DFT (PBEsol) predicts that the band of the bend of OH bonded to Si (mixed with the Si-O stretch of OH bonded to Si; the lower in wavenumber of 2 such; one mode per cell) at the reacting site after the step O-H* + O-Hf(OH)3* → (O)2Hf(OH)2* + H2O (earlier: HfCl4 binds at O-H and loses Cl as HCl, then H2O replaces the grafted group's Cl with OH, releasing HCl (three times)) on a-SiO2 with 4.1 surface OH sites per nm² (A_cell = 1.5 nm²) (remark: not checked against measurements; one small patch, and a learned potential made the glass; the product may have lower forms) has an IR intensity per cell with the field normal to the surface of 1.0 km/mol. ωB97X-D3(BJ) predicts that the exchange reaction IrCl(CO)3(g) + Al(N(CH3)2)3(g) → Ir(N(CH3)2)(CO)3(g) + Al(N(CH3)2)2Cl(g) has a length of the new iridium–nitrogen bond in the first reaction product of 1.98 Å, an Ir–N Mayer bond order in the first product (new bond) of 0.78, a Hirshfeld partial charge on the Ir atom of the first product of 0.05 e, a r_Al–Cl (new bond in product 2) of 2.10 Å, a MBO of the newly formed Al–Cl bond in product 2 of 1.13 and a partial atomic charge of aluminum in the second product (Hirshfeld method) of 0.57 e. r2SCAN+rVV10 gives the reaction H* + H* → H2(g) (recombinative desorption) at two bonded surface atoms (Ga-H and N-H) on otherwise adsorbate-free GaAs(110) surface (lateral cell area of 1.35 nm²) a q_Bader of the reacting N atom at the TS of -1.50 e and a q_Bader of the reacting Ga atom at the TS of 1.02 e. optB86b-vdW predicts that parallel-stacked bilayer CaI2 sliding from AbC AbC to AbC BcA (site letters run upward through the stack, cations lowercase and anions uppercase) (remark: not checked against measurements; sensitive to the choice of valence shells) has an Eb (AbC AbC) of 13.87 meV Å⁻², an Eb for sliding from AbC AbC stacking of 19.82 meV per unit cell, an Eb per area for sliding from AbC AbC stacking order of 1.157 meV Å⁻², a barrier to interlayer sliding from the AbC BcA stacking order of 14.69 meV per unit cell and a peak sliding shear stress from the AbC AbC stacking configuration of 221 MPa. LAK on r2SCAN geometries gives an O atom (bonded to 2 Ga and 2 Zn; 2.71 Å from the defect) at interstitial H (charge -1; as H on metal; nearest metals Zn at 1.7 Å, Ga at 2.0 Å, Zn at 2.0 Å, Ga at 3.1 Å and Zn at 3.2 Å) in amorphous 2:1:2 indium-gallium-zinc oxide (remark: such values missed their lab check; a learned potential made the glass; usually not the lowest form at this charge) an oxygen-17 quadrupolar coupling C_Q of 2.53 MHz. LAK on r2SCAN geometries gives an O atom (bonded to 3 In and 1 Ga; 3.30 Å from the defect) at interstitial H (charge -1; as a hydroxyl; nearest metals Ga at 2.3 Å, Ga at 2.6 Å, In at 2.6 Å, Ga at 2.6 Å and In at 2.7 Å) in non-crystalline In-Ga oxide of metal composition In:Ga = 1:1 (remark: such values missed their lab check; a learned potential made the glass; metals trap two of the electrons, and in HSE06 such forms are almost never as stable as charge +1; includes a lasting rearrangement of the glass) an oxygen-17 quadrupolar coupling C_Q of 1.68 MHz. r2SCAN meta-GGA gives an added Ir atom in cubic trinickel silicide (Ni3Si) (Pm-3m) (having replaced one Ni by kick-out, that Ni pushed off its site) a Bader charge on Ir of -0.86 e, a local magnetic moment on Ir of 0.06 Bohr magnetons, a relaxation volume of 23.5 Å^3, a d_min(Ir-Si) of 2.51 Å and a d_min(Ir-Ni) of 2.54 Å. HSE06 on r2SCAN geometries predicts that an O atom (bonded to 4 In; 3.08 Å from the defect) at interstitial H (charge +1; as a hydroxyl; nearest metals In at 2.5 Å, In at 2.6 Å, In at 2.7 Å, In at 2.8 Å and In at 2.9 Å) in In2O3 in the amorphous state (remark: such values missed their lab check; a learned potential made the glass) has an oxygen-17 quadrupolar coupling C_Q of 1.59 MHz. r2SCAN on HSE06 geometries predicts that a substitutional F impurity at the O site complexed with a substitutional W impurity at the Hf site in ordered Hf0.5Zr0.5O2 (Pc) (polar orthorhombic phase, Hf and Zr in alternate (001) planes, charge -1, spin 1, on the O site with 2 Hf and 1 Zr at a mean 2.11 Å, about C1 symmetry, nucleus: Zr with 7 O at 2.04 to 2.28 Å, 3.39 Å from the atom with the most spin) has a ∫(ρ↑ − ρ↓) dV over the atom's Voronoi cell of 0.012 electrons. r2SCAN molecular dynamics gives one impact of a neutral 25 eV Ne atom on adsorbate-free Cu(111) (0° off-normal, 0 K slab, initial line of flight 0.71 and 1.90 Å from two Cu atoms of the top layer, depth z positive into the slab from the outermost host atom) (remark: the pseudopotentials make the closest collision's repulsion too low; one trajectory, not a mean) a depth of the incident particle at 28.4 fs of -0.67 Å, a depth of the incident particle at 36.7 fs of -0.99 Å, a depth of the incident particle at 44.2 fs of -1.49 Å, a depth of the incident particle at 51.3 fs of -2.02 Å, a depth of the incident particle at 65 fs of -3.10 Å and a depth of the incident particle at 71.9 fs of -3.64 Å. rev-vdW-DF2//r2SCAN+rVV10 predicts that the reaction HF(g) → HF(surface, split or whole) on Ge(111), with one H on each top Ge atom, after adsorbing 0.8 HF per nm² (1.25 nm² cell) (remark: r2SCAN+rVV10 missed its lab check on metals; a rebuilt layer, which a real surface needn't reach) has an avg. reaction energy, zero to current coverage of 0.27 eV. HSE06 hybrid DFT predicts that F on O's site in Si2N2O (Cmc21) (net spin 0 μB at charge +1 and 1 μB at charge 0) (remark: one charge is never the lowest (negative U); one vibration describes it poorly; from an extrapolated curve; such barriers missed their lab check, and real ones can be far lower) has an electron capture barrier Eb (classical, CCD, initial charge state q = +1) of 0.21 eV, a Marcus activation energy for electron capture by the defect in charge state +1 of 0.06 eV and a Marcus barrier height for hole trapping at the defect with charge 0 of 0.22 eV. PBEsol ΔSCF on r2SCAN+rVV10 geometries predicts that a C atom (in C5H5; bonded to H and 2 C, and to Ti of the surface; one of 5 alike) of reacted HfCp(NMe2)3 (split into C6H18HfN3 (on Si and Ti) and C5H5 (on Ti)) on clean C54-TiSi2(001) slab (surface coverage 0.64 nm⁻²) (remark: its lab check passed, but had no case like this; the thin slab distorts; the surface is metastable, as it has a lower form; other products may be lower) has an EB(C 1s) (EF = 0, calibrated to one experimental line) of 284.52 eV. r2SCAN-D4//ωB97X-D3(BJ) gives the gas-phase protolysis WOCl4 + PH3 → WO(PH2)Cl3 + HCl (remark: the same calculation in ωB97M-V missed its lab check on transition metals' reaction enthalpies) a H(products) − H(reactants) at 298 K of 62.7 kJ/mol. optB86b-vdW predicts that monolayer ZrS2 on a polar monolayer of α-In2Se3-type Al2Se3 (1×1 on 1×1 cells, the polar layer strained to fit, the polar layer's dipole towards ZrS2, which lies on its fourfold side) (remark: not checked against measurements; rough, as the gap is nearly or fully closed; sensitive to the choice of valence shells) has an interlayer binding energy of 23.36 meV Å⁻² and a d_int (distance between the layers' facing atomic planes) of 3.040 Å. HSE06 on r2SCAN geometries predicts that a Ga atom (neighbours O at 1.84, 1.88 and 1.92 Å; H at 1.53 Å; nearest metal In at 3.15 Å; 1.53 Å from the defect) at an O vacancy holding two H (charge 0; as two H on metals; the missing O was bonded to 1 In and 2 Ga; nearest metals Ga at 2.0 Å, Ga at 2.1 Å, In at 2.4 Å, In at 2.9 Å and Ga at 3.6 Å) in non-crystalline In-Ga oxide of metal composition In:Ga = 2:1 (remark: such values missed their lab check; a learned potential made the glass) has a ⁷¹Ga quadrupole coupling constant (C_Q) of -28.5 MHz and an EFG asymmetry parameter η of 0.57.